Simulation summary

Calculations on wurtzite Al0.75Sc0.25N:O with 6.25% anion-site substitution and 2.08% of cation sites vacant for charge compensation ((0001) film, -2% biaxial strain, one Al35Sc12N45O3 SQS) with r2SCAN+rVV10 yield an average QTAIM atomic charge of Al of 2.50 e, an average QTAIM atomic charge of Sc of 1.89 e, an average QTAIM atomic charge of N of -2.34 e and an average QTAIM atomic charge of O of -1.59 e.
Calculations on wurtzite AlN with Zn on 8.33% of the cation sites and Ti on 8.33% of the cation sites ((0001) film at +3% biaxial strain, one quasi-random Al40Zn4Ti4N48 cell) with r2SCAN+rVV10 yield an average QTAIM atomic charge of Al of 2.50 e, an average QTAIM atomic charge of Zn of 1.10 e, an average QTAIM atomic charge of Ti of 2.06 e and an average QTAIM atomic charge of N of -2.34 e.
With r2SCAN+rVV10, we obtain for wurtzite Al0.67Sc0.33N:O with 12.5% anion-site substitution and 4.17% of cation sites vacant for charge compensation (stress-free, Al30Sc16N42O6 SQS supercell, one configuration) an average QTAIM atomic charge of Al of 2.50 e, an average QTAIM atomic charge of Sc of 1.91 e, an average QTAIM atomic charge of N of -2.30 e and an average QTAIM atomic charge of O of -1.52 e.
Calculations on wurtzite Al0.67Sc0.33N with In on 8.33% of the cation sites (stress-free, one quasi-random Al28Sc16In4N48 cell) with r2SCAN+rVV10 yield an average QTAIM atomic charge of Al of 2.49 e, an average QTAIM atomic charge of Sc of 1.88 e, an average QTAIM atomic charge of In of 1.53 e and an average QTAIM atomic charge of N of -2.21 e.